| Formula | Space group | System | Theory | Remark | Result |
|---|---|---|---|---|---|
| vapor-phase conversion of InF₃ and SnCl₄ into InClF₂ and SnCl₃F by exchange of ligands | - | - | PBE0-D3(BJ)//ωB97X-D3(BJ) | not checked against measurements | reaction enthalpy at 298 K -28.9 kJ/mol |
| Co(acac)3 adsorbed on Si-terminated CoSi2(111) precovered with 6.1 H per nm² | - | 1.49 nm² cell, acac: acetylacetonate | optB88-vdW//rev-vdW-DF2 | the same calculation in rev-vdW-DF2 missed its lab check on clean surfaces | adsorption energy (negative if bound) -0.90 eV; change in adsorption energy from the clean surface (positive if weaker) 0.18 eV |
| wurtzite AlN | P63mc | P on Al's site, net spin 1 μB at charge +1 and 0 μB at charge 0, in a metastable form at charge 0 | HISS | one charge is never the lowest (negative U) | mass-weighted displacement ΔQ between the charge states (+1/0) 4.31 amu^½ Å; largest displacement of an atom between the charge states (+1/0) 0.62 Å |
| isolated Zn atom adsorbed on the basal plane of single-layer 1T-PtS₂ | - | - | transition-state theory on r2SCAN+rVV10 | this method missed its lab check on barriers | rate per path of hopping in the easiest direction (25 °C) 3.3e+10 s⁻¹; rate per path of hopping in the easiest direction (100 °C) 1e+11 s⁻¹; rate per path of hopping in the easiest direction (250 °C) 3.6e+11 s⁻¹ |
| the second transition state in the aqueous oxidation of the Si-H bond of Si(SiH3)(OH)2-H (a cluster model of silicon) by H2O2 with HCl | - | 3 further explicit waters, etchant at 1 mol/L, its parts already together, multistep oxidation; at this point: H-O forms, Si-H breaks, O-O breaks and 2 H transfers | B3LYP-D4/C-PCM | - | Si-H distance (bond to the leaving group) 1.560 Å; magnitude of the imaginary frequency 550 cm-1 |
| H/Ge(110) at a coverage of one H on every top-layer Ge atom | - | etch step (*Ge)(*GeH)2Ge(OH) + H2O(g) + NH3(g) → (*Ge)(*GeH)Ge(OH)2 + *GeH2 + NH3(g) (H2O breaking the Ge-Ge chain bond, with NH3 as the proton's relay), simulation cell of 1.36 nm² | r2SCAN+rVV10 | - | Ge-O distance at the transition state (a bond that the reaction forms) 1.82 Å; N-H distance at the transition state (a bond that the reaction forms) 1.02 Å; Ge-H distance at the transition state (a bond that the reaction forms) 1.79 Å; O-H distance at the transition state (a bond that the reaction breaks) 2.12 Å; N-H distance at the transition state (a bond that the reaction breaks) 1.37 Å; Ge-Ge distance at the transition state (a bond that the reaction breaks) 3.49 Å |
| wurtzite AlN with Si on 6.25% of the cation sites and compensating vacancies on 2.08% of the cation sites | - | (0001) film at +2% biaxial strain, one quasi-random Al44Si3N48 cell, uniform polarization reversal through the layered hexagonal structure | DFT-r2SCAN | the same calculation in r2SCAN+rVV10 missed its lab check; real films switch at far lower fields | intrinsic coercive field from the path's steepest slope (forward) 29.1 MV/cm; intrinsic coercive field from the path's steepest slope (backward) 29.1 MV/cm |
| vacant O site near the interface of the Hf₀.₅Zr₀.₅O₂/SiO₂ stack on the (001) face of Si | - | 3.6 Å into the amorphous Hf0.5Zr0.5O2 from interface 2, the first interface of SiO2 with Hf0.5Zr0.5O2, at a site bonded to 1 Hf + 3 Zr | DFT-HSE06 | one site in one model; the defect moves or rebonds away from this site | net spin moment (charge state +2) 0.00 μB; shortest distance across the vacancy, Zr-Hf (charge state +2) 3.16 Å |
| alpha-Al2O3 | R-3c | La on Al's site next to Y on Al's site, charge +1, spin 1/2, about C1 symmetry | PBEsol on HSE06 geometries | - | net spin on all the Al atoms 0.00 electrons; net spin on all the La atoms 0.04 electrons; net spin on all the O atoms 0.96 electrons; net spin on all the Y atoms 0.00 electrons |
| clean rutile-type SnO₂(110) | - | etch step *OH + *OH → *O + H2O(g) (H2O forming from OH and a neighbouring OH; once the site has reacted with 2 HF), simulation cell of 1.29 nm² | RPBE//r2SCAN+rVV10 | not checked against measurements; sensitive to the slab's thickness; the initial surface may have a lower form | reaction energy (to the separated products) 2.61 eV; reaction energy (to the adsorbed products, before desorption) 1.28 eV |
| ordered Hf₀.₅Zr₀.₅O₂ | Pc, #7 | pair made of a Hf vacancy and W replacing Hf, polar orthorhombic phase, Hf and Zr in alternate (001) planes, charge -1, spin 1/2, about C1 symmetry, nucleus: W with 7 O at 1.74 to 2.30 Å, part of the defect, 3.67 Å from the atom with the most spin | PBEsol on HSE06 geometries | transition-metal guests' couplings missed their lab check; this charge is never the stable one; the PAW potential made test molecules' isotropic parts too large; the isotropic part lacks core polarization | isotropic ¹⁸³W hyperfine coupling a -0.34 MHz |
| aqueous Si–N hydrolysis of the SiF₃-NHSi(OH)₃ cluster model of SiN_x with water as the attacking species | - | 3 additional explicit water molecules, pure water, associative mechanism | r2SCAN-D4/SMD//B3LYP-D4 | this method missed its lab check; the change with temperature is unreliable; ωB97M-V's Si-N barriers are far below those from measured etch rates | log10 of the Eyring rate per bond in s⁻¹ (80 °C, in pure water) 9.2; log10 of the Eyring rate per bond in s⁻¹ (160 °C, in pure water) 8.4 |
| amorphous In-Ga mixed oxide with a molar In-to-Ga ratio of 1:5 | - | O atom (bonded to 4 Ga; to 3 Ga without the defect; 3.89 Å from the defect) at interstitial H (charge +1; as a hydroxyl; nearest metals Ga at 2.4 Å, Ga at 2.5 Å, Ga at 2.9 Å, In at 3.0 Å and Ga at 3.1 Å) | LAK on r2SCAN geometries | such values missed their lab check; a learned potential made the glass; includes a lasting rearrangement of the glass | quadrupole coupling C_Q of ¹⁷O 2.76 MHz |
| zinc-blende gallium arsenide | - | Fe in an interstitial position, charge +1, spin 3/2, about C3v symmetry, nucleus: Ga with 4 As at 2.45 to 2.47 Å, 4.75 Å from the atom with the most spin, mean of 3 alike | DFT-HSE06 | the isotropic part lacks core polarization | isotropic ⁶⁹Ga hyperfine coupling a 9.30 MHz; axial ⁶⁹Ga hyperfine coupling b (A∥ = a + 2b) 0.73 MHz |
| rutile (titanium dioxide) | - | pair made of an O vacancy and Mg replacing Ti, charge -1, spin 1/2, about C1 symmetry, nucleus: O with 3 Ti at 1.88 to 2.05 Å, 2.05 Å from the atom with the most spin, mean of 2 alike | PBEsol on HSE06 geometries | - | isotropic ¹⁷O hyperfine coupling a 3.42 MHz; axial ¹⁷O hyperfine coupling b (A∥ = a + 2b) -1.53 MHz; quadrupole coupling eQVzz/h of ¹⁷O 1.12 MHz; net spin on the atom (in its Voronoi cell) 0.010 electrons |
| splitting of adsorbed MoO₂ into adsorbed MoO and one oxygen adatom on Si-terminated Mo₃Si(110) with silicon predeposited at an areal density of 14.8 atoms/nm² | - | in-plane cell area 1.35 nm² | r2SCAN+rVV10//rev-vdW-DF2 | the same calculation in rev-vdW-DF2 missed its lab check on clean surfaces' barriers; the layer has a lower arrangement that the search missed; the saddle has no imaginary mode on a rigid slab; the surface itself rearranges; a lower path, on which other bonds change too, may exist; the barrier may be too low, as DFT didn't follow the whole path | energy of the transition state less that on the clean surface, both relative to the gas -0.33 eV |